Simulation summary

formula & symmetry & method & visible transmittance T$_{vis}$ at a film thickness of 10 nm [%] & spectral width of the indefinite-permittivity range [eV] & mean ε2 over 800–2500 nm (interband only, no Drude term) \\
\hline
monoclinic MgSc$_3$Hf$_2$N$_6$ & #12 & r2SCAN & 90 & 0.05 & 1.0 \\
orthorhombic Sc$_3$HfPt$_4$ & #47 & r2SCAN & 56 & 0.00 & 15 \\
orthorhombic BiIn$_2$WO$_8$ & #65 & r2SCAN & 80 & 1.02 & 0.03 \\
trigonal Lu$_2$CH$_2$ & #164 & r2SCAN & 42 & 0.00 & 3.1 \\
Ca2RhP & R3m & r2SCAN+rVV10 & 62 & 0.36 & 25 \\
tetragonal K$_4$Ag$_3$Cl$_{10}$ & #139 & r2SCAN+rVV10 & 91 & 0.07 & 8.2 \\
monoclinic BaLa$_4$S$_5$ & #12 & r2SCAN+rVV10 & 77 & 0.00 & 7.6 \\
orthorhombic Ca$_3$YS$_4$ & #65 & r2SCAN & 94 & 0.00 & 0.59 \\
AcC2 & I4/mmm & r2SCAN & 88 & 0.20 & 3.3 \\
rhombohedral ordered Hf$_{0.75}$Ti$_{0.25}$N & #166 & r2SCAN & 61 & 0.00 & 20 \\
La2PI2 & P-3m1 & r2SCAN+rVV10 & 80 & 0.88 & 0.81 \\
monoclinic SrLaI$_4$ & #15 & r2SCAN+rVV10 & 89 & 0.67 & 1.1 \\
tetragonal BaRuZn$_2$Ge & #123 & r2SCAN & 34 & 0.00 & 2.6 \\
tetragonal Ru$_4$Al$_3$Si & #123 & r2SCAN & 58 & 0.00 & 6.9 \\
trigonal Ba$_3$BiSn$_2$O$_9$ & #164 & r2SCAN & 86 & 0.53 & 0.00 \\
tetragonal Y$_5$PS$_4$ & #87 & r2SCAN & 85 & 0.00 & 3.3 \\